Simulation summary

formula, space group, system, method, result
Ru2CuAl6, C2/m, uniaxial [100] strain of -1.2%, AM05, DOS within ~0.2 eV of EF 0.207 states/eV per atom
C46H44N6Se2, P-1, -, r2SCAN+D3(BJ), V/N 9.7 Å³/atom
Ti2NbCo3, Amm2, 5 GPa, GGA-PBEsol, d_max from Ti to its first coordination shell 2.854 Å; volumetric strain -2.817 %
Ir3RhCo6, P3m1, -, MACE-MPA-0 (machine-learned potential), GH 127.8 GPa; E_Hill 330.0 GPa; elastic constant C11 493.8 GPa; elastic constant C12 195.7 GPa; elastic constant C13 143.1 GPa; elastic constant C33 428.3 GPa
Ba2Pd2TeSeO12, C2, cell parameters taken from Ca2Pd2TeSeO12, GGA-PBEsol, calculated energy gap 1.58 eV
Cu3ZnAl2, Imma, -, MACE-MPA-0 (machine-learned potential), formation energy per atom -0.16 eV/atom
MgHgZnSe3, Imm2, -, r²SCAN, V/N 26.1 Å³/atom
RbCuMnTe2, I-4m2, -, PBEsol+DMFT, highest long-lived on-site d-electron moment in the paramagnetic (PM) phase 4.747 Bohr magnetons; largest equal-time local magnetic moment of any d shell 4.775 Bohr magnetons